Simulation summary

formula & system & method & remark & ²⁹Si isotropic hf coupling (Axx + Ayy + Azz)/3 [MHz] & axial spin-dipolar term b of the ²⁹Si A-tensor (A∥ = a_iso + 2b) [MHz] \\
\hline
c-Si & substitutional vanadium impurity, charge 0, spin 1/2, about D2d symmetry, nucleus: Si with 4 Si at 2.35 to 2.36 Å, 3.88 Å from the atom with the most spin, mean of 8 alike & r²SCAN on HSE06 geometries & the ground state is unsure; sensitive to the k-mesh; the isotropic part lacks core polarization & -17.8 & 0.32 \\